Simulation summary

monoclinic C2H5O3Re (P2_1/c, monoclinic) was studied in SG4 (remark: doubtful), where its electron effective mass equals 6.85 m0. Within PET-OMat-S (machine-learned potential), rhombohedral RbFeF6 (R-3, rhombohedral) is found to have a lowest Γ-point phonon frequency excluding acoustic modes (imaginary reported as negative) of 61.53 cm-1. Within DFT-PBEsol, rhombohedral BeCd6S7 (R3m, rhombohedral) is found to have a ΔH_f of -0.62 eV atom⁻¹. Within HISS, monoclinic AmBr2 (P2_1/c, monoclinic) is found to have a maximum local spin moment of 6.646 μB. Within r2SCAN+rVV10, tetragonal Pb3Ge7 (I-4m2, tetragonal) is found to have an electronic DOS in a window of about ±0.2 eV centered on the Fermi energy of 0.397 states/eV per atom. AgCrTeF2 (P4/mmm) (spins parallel) was studied in DFT-PBEsol, where its magnetic moment equals 0.66 μB/atom. orthorhombic BrI (Cmcm, orthorhombic) was studied in HSE06+D3, where its maximum first-shell Br–neighbour separation r_max equals 2.713 Å. Within SevenNet-l3i5 (machine-learned potential), trigonal Mn2FeCoNi2 (P3m1, trigonal) (+4.5% shear strain between [11-20] and [1-100]) is found to have a strain energy of 7.604 meV per atom and a shearing stress of 4.683 GPa. KLiCrO4 (I-4) was studied in PET-MAD-S 1.6 (machine-learned potential), where its elastic stiffness c11 equals 47.60 GPa, its elastic stiffness c12 equals 24.08 GPa, its elastic stiffness c13 equals 26.12 GPa, its elastic stiffness c33 equals 35.74 GPa and its elastic stiffness c44 equals -48.82 GPa. tetragonal ordered AlAs0.75Sb0.25 (I-42m, tetragonal) was studied in DFT-PBEsol, where its Hill-averaged Poisson ratio equals 0.270, its hardness (Vickers, empirical estimate) equals 5.449 GPa, its speed of sound (longitudinal, polycrystalline) equals 5.441 km s⁻¹, its aggregate shear-wave velocity V_S equals 3.055 km s⁻¹ and its Debye temperature derived from elastic moduli equals 349.0 K. Within optPBE-vdW, monoclinic Sr6AsP2At3 (C2/m, monoclinic) (C2/m order with 33% unlike pairs) (remark: doubtful: it includes the strain energy of another functional's geometry) is found to have a configurational energy relative to the ordered C2/m structure containing 67% unlike pairs of 0.387 meV per atom. Within PET-OMat-S (machine-learned potential), monoclinic PtRu2NiGe4 (Pm, monoclinic) (remark: without LO-TO splitting) is found to have a top zone-centre optical mode of 269 cm-1.